Simulation summary

Ta$_{2}$Se (P4/nmm) was studied in DFT-r2SCAN, where its average DOS within approximately ±0.2 eV of the Fermi level equals 0.603 states/eV per atom. CaAuInGa (C2/m) was studied in HSE12, where its average DOS within approximately ±0.2 eV of the Fermi level equals 0.228 states/eV per atom. Al$_{5}$N$_{2}$AsSb$_{2}$ (R3m) was studied in HISS (remark: doubtful: it relaxed to a cell whose proportions differ from the given one's by over 8%), where its average DOS within approximately ±0.2 eV of the Fermi level equals 0.130 states/eV per atom. ZrHfSe$_{2}$Te$_{2}$ (P2/m) (in the unit cell of ZrTiSe$_{2}$Te$_{2}$) was studied in r2SCAN+D3(BJ), where its average DOS within approximately ±0.2 eV of the Fermi level equals 0.136 states/eV per atom. Within DFT-HSE06, ZnFe7N2 (I4/mmm) is found to have an average DOS within approximately ±0.2 eV of the Fermi level of 0.223 states/eV per atom, a spin polarization near the Fermi level of -44.78 % and a largest atomic spin magnetic moment of 3.132 μ_B. Ga$_{4}$BP$_{4}$Sb (R3m) (pressurized to 3 GPa) was studied in DFT-HSE06, where its average DOS within approximately ±0.2 eV of the Fermi level equals 0.051 states/eV per atom. Within rMS-RPBEl, NaRhCl$_{6}$ (R-3) is found to have an average DOS within approximately ±0.2 eV of the Fermi level of 1.474 states/eV per atom. Within DFT (LDA), CuAuSn (F-43m) (in the unit cell of CuInSn) is found to have an average DOS within approximately ±0.2 eV of the Fermi level of 0.369 states/eV per atom and a mean Fermi speed of 11.26 10⁵ m/s. Within DFT-r2SCAN, Ni$_{6}$InSb (P-6m2) is found to have an average DOS within approximately ±0.2 eV of the Fermi level of 0.659 states/eV per atom. Ge$_{3}$S$_{4}$Te$_{2}$ (P-3m1) was studied in N12, where its average DOS within approximately ±0.2 eV of the Fermi level equals 0.457 states/eV per atom. Co$_{2}$GaGe (Fm-3m) was studied in DFT-r2SCAN, where its average DOS within approximately ±0.2 eV of the Fermi level equals 0.322 states/eV per atom, its mean Fermi speed equals 6.245 10⁵ m/s, its spin polarization near the Fermi level equals 21.96 % and its largest atomic spin magnetic moment equals 0.826 μ_B. Within HISS, Zr4N2TeSe (P-6m2) is found to have an average DOS within approximately ±0.2 eV of the Fermi level of 0.311 states/eV per atom. AlPd2Ga (Cmcm) (on the lattice of MgPd2Ga) was studied in DFT-r2SCAN, where its average DOS within approximately ±0.2 eV of the Fermi level equals 0.323 states/eV per atom. Zn$_{2}$CoSn (P6$_{3}$/mmc) was studied in DFT-r2SCAN, where its average DOS within approximately ±0.2 eV of the Fermi level equals 0.334 states/eV per atom, its modulus of rigidity (Hill average) equals 39.73 GPa, its VRH-averaged elastic modulus E equals 106.6 GPa, its C11 equals 193.2 GPa, its C12 equals 143.5 GPa and its C13 equals 40.43 GPa. Within DFT (LDA), ZrCu2In (Fm-3m) is found to have an average DOS within approximately ±0.2 eV of the Fermi level of 0.318 states/eV per atom and a mean Fermi speed of 7.061 10⁵ m/s. Within SOGGA, CrIr$_{5}$ (Cmmm) (in the unit cell of CrCu$_{5}$) is found to have an average DOS within approximately ±0.2 eV of the Fermi level of 0.732 states/eV per atom. Within DFT-HSE06, ZrTa$_{2}$W$_{3}$ (P2/m) (in the unit cell of TiTa$_{2}$W$_{3}$) is found to have an average DOS within approximately ±0.2 eV of the Fermi level of 0.776 states/eV per atom. Ti$_{2}$Ni$_{2}$Si (Immm) was studied in rev-vdW-DF2, where its average DOS within approximately ±0.2 eV of the Fermi level equals 1.014 states/eV per atom. TaO (tantalum monoxide) (R-3m) was studied in HISS, where its average DOS within approximately ±0.2 eV of the Fermi level equals 0.344 states/eV per atom and its mean Fermi speed equals 9.714 10⁵ m/s. Sc$_{3}$S$_{2}$ (R-3m) was studied in DFT-PBEsol, where its average DOS within approximately ±0.2 eV of the Fermi level equals 0.951 states/eV per atom, its modulus of rigidity (Hill average) equals 47.99 GPa, its VRH-averaged elastic modulus E equals 122.1 GPa, its C11 equals 160.5 GPa, its C12 equals 35.23 GPa and its C13 equals 64.39 GPa. Ta$_{4}$Nb$_{3}$Ti (P4/mmm) was studied in r2SCAN+rVV10, where its average DOS within approximately ±0.2 eV of the Fermi level equals 1.532 states/eV per atom. Within WC, NiB (nickel monoboride) (Cmcm) is found to have an average DOS within approximately ±0.2 eV of the Fermi level of 0.290 states/eV per atom and a mean Fermi speed of 4.426 10⁵ m/s. Within DFT (LDA), RuCuZn$_{2}$ (Fm-3m) is found to have an average DOS within approximately ±0.2 eV of the Fermi level of 0.270 states/eV per atom and a mean Fermi speed of 6.719 10⁵ m/s. NbPt$_{2}$SSe$_{5}$ (P3m1) was studied in MS0, where its average DOS within approximately ±0.2 eV of the Fermi level equals 0.261 states/eV per atom.